{"compound": "ZrCuAl", "space_group": "Imma", "method": "optB88-vdW", "remark": "doubtful: a missing or small moment may come from starting with too little spin, or none", "average DOS within approximately ±0.4 eV of the Fermi level [states/eV per atom]": 0.966, "maximum site-projected spin moment [μ_B]": 0.000}
{"compound": "CdPb3S3Se", "space_group": "Pmmm, orthorhombic", "method": "DFT-r2SCAN", "lowest optical phonon frequency at Γ (imaginary shown as negative) [cm-1]": -29.62}
{"compound": "Hf6VMoSi4", "space_group": "C2/m, monoclinic", "method": "optB88-vdW", "remark": "doubtful: the average over energy may be far from the value at the Fermi level itself, and can even change the other way", "average DOS within approximately ±0.4 eV of the Fermi level [states/eV per atom]": 0.640}
{"compound": "SnGeSSe", "space_group": "R3m, rhombohedral", "system": "at 1 GPa", "method": "MACE-MPA-0 (machine-learned potential)", "mean atomic volume [Å³/atom]": 23}
{"compound": "HfNi", "space_group": "P4/nmm, tetragonal", "method": "r2SCAN+rVV10", "mean atomic volume [Å³/atom]": 16}
{"compound": "IrRhZnGa", "space_group": "F-43m, cubic", "method": "DFT-PBEsol", "elastic constant C44 [GPa]": 116.8, "ν_VRH": 0.309, "polycrystalline longitudinal sound velocity [km s⁻¹]": 5.210, "S-wave velocity of the polycrystalline material [km s⁻¹]": 2.740, "elastic Debye temperature θD [K]": 384.5}
{"compound": "Rb2SeO2F4", "space_group": "I4/mmm, tetragonal", "method": "DFT-HSE06", "formation energy per atom [eV per atom]": -1.9}
{"compound": "Sc2Ni3Pt", "space_group": "R-3m, rhombohedral", "method": "DFT-HSE06", "formation energy per atom [eV per atom]": -0.7}
{"compound": "Ag2Al5", "space_group": "C2/m", "method": "HISS", "mean atomic volume [Å³/atom]": 17}
{"compound": "SrSc2HfO6", "space_group": "R-3, rhombohedral", "method": "TM", "formation energy per atom [eV per atom]": -3.5}
{"compound": "NaIn3P2Te2", "space_group": "P-4m2", "method": "DFT-PBEsol", "remark": "without LO-TO splitting", "highest optical phonon frequency at Γ [cm-1]": 304}
{"compound": "Be3CdZn3S7", "space_group": "R3m", "method": "vdW-DF3-opt2", "remark": "doubtful: it includes the strain energy of another functional's geometry", "formation energy per atom [eV per atom]": -0.9}
{"compound": "MoNi2", "space_group": "Fd-3m", "method": "vdW-DF", "lowest optical phonon frequency at Γ (imaginary shown as negative) [cm-1]": 67.07}
{"compound": "ordered Ge0.5Si0.5O2", "space_group": "Cmmm, orthorhombic", "system": "+2% biaxial strain in (001), no Poisson relaxation", "method": "PET-MAD-S 1.6 (machine-learned potential)", "E(ε) − E(0) [meV per atom]": 10.91, "average of the two in-plane principal stresses (tension taken as positive) [GPa]": 9.580}
{"compound": "Au2BrI", "space_group": "P-421m", "system": "+1% uniaxial strain along [110], other dimensions held", "method": "HSE06+D3(BJ)", "computed minimum direct band gap [eV]": 2.726, "E(ε) − E(0) [meV per atom]": 0.236, "uniaxial stress (tension positive) [GPa]": 0.253}
{"compound": "CaIrGe2", "space_group": "R-3m, rhombohedral", "method": "DFT-PBEsol", "crystal density [g/cm^3]": 8.271, "mean nearest-neighbour distance [Å]": 2.633, "unit-cell parameter a [Å]": 4.142, "cell parameter along the c axis [Å]": 15.30, "average Ca-site bond length (6 nearest neighbors) [Å]": 2.959}
{"compound": "Cd2AlPO2", "space_group": "Cmc21, orthorhombic", "method": "r2SCAN+D3(BJ)", "remark": "doubtful", "harmonic average of the effective mass of holes over crystal directions [mₑ]": 0.990}
{"compound": "alpha-Ta2C", "system": "applied [11-20]–[1-100] shear of +2.4%", "method": "rSCAN", "remark": "doubtful", "avg. Fermi velocity vF [10⁵ m/s]": 4.456}
{"compound": "VRuCo2", "space_group": "P4/mmm, tetragonal", "method": "DFT-HSE06", "mean atomic volume [Å³/atom]": 11}
{"compound": "Sn5GeSi3C3", "space_group": "P31m, trigonal", "method": "DFT-HSE06", "mean atomic volume [Å³/atom]": 20}
{"compound": "Al4SnSb2Te", "space_group": "I-42m, tetragonal", "method": "PBEsol0+SOC", "computed electronic band gap [eV]": 2.0}
{"compound": "NaGaSe2", "space_group": "I-42d", "method": "r2SCAN+D3(BJ)", "formation energy per atom [eV per atom]": -1.0}
{"compound": "ScIn2N3", "space_group": "P-3m1, trigonal", "method": "DFT-PBEsol", "lowest optical phonon frequency at Γ (imaginary shown as negative) [cm-1]": 107.5}
{"compound": "W2O2ClF5", "space_group": "C2/m, monoclinic", "method": "r2SCAN+rVV10", "remark": "doubtful: two programs disagree under rVV10", "cell parameter along the b axis [Å]": 8.334}
{"compound": "MgNiTh2N4", "space_group": "Pmm2, orthorhombic", "method": "rev-vdW-DF2", "remark": "doubtful: it includes the strain energy of another functional's geometry", "formation energy per atom [eV per atom]": -1.1}
{"compound": "YInSe2", "space_group": "R-3m, rhombohedral", "method": "DFT-PBEsol", "remark": "doubtful", "conduction-band effective mass [mₑ]": 0.60}
{"compound": "HfMoC", "space_group": "Fmmm, orthorhombic", "method": "PBEsol+DMFT", "computed electronic band gap [eV]": 0.0}
{"compound": "Nb2CuCS2", "space_group": "P3m1, trigonal", "method": "DFT (LDA)", "average DOS within approximately ±0.2 eV of the Fermi level [states/eV per atom]": 0.277}
{"compound": "Pb2CdI6", "space_group": "P-31m, trigonal", "method": "rVV10", "bulk elastic modulus [GPa]": 17}
{"compound": "SrMoS4", "space_group": "I41/a, tetragonal", "method": "DFT-r2SCAN", "mean atomic volume [Å³/atom]": 26}
{"compound": "Sc2SnTe", "space_group": "R3m, rhombohedral", "method": "DFT-PBEsol", "elastic constant C13 [GPa]": 58.86, "elastic constant C33 [GPa]": 96.65, "elastic constant C44 [GPa]": 43.00, "direction-averaged Drude plasma frequency [eV]": 2.667, "in-plane Drude plasma frequency [eV]": 2.686, "free-carrier plasma energy in the c direction [eV]": 2.627}
{"compound": "cadmoselite (CdSe)", "method": "PET-MAD-S 1.6 (machine-learned potential)", "κl,avg (300 K) [W/(m K)]": 7.361, "in-plane (⊥ c) lattice thermal conductivity at room temperature [W/(m K)]": 6.899, "κL,c(300 K) [W/(m K)]": 8.283, "directionally averaged lattice thermal conductivity at room temperature without isotope scattering [W/(m K)]": 7.528, "observed": "thermal conductivity 0.09 W/(cm K), or 9 W/(m K) (hexagonal), thermal conductivity 6.2 W/(m K) (hexagonal, point group 6mm, single crystal, in the basal plane, 293 K), thermal conductivity 6.9 W/(m K) (hexagonal, single crystal, along c, undoped)"}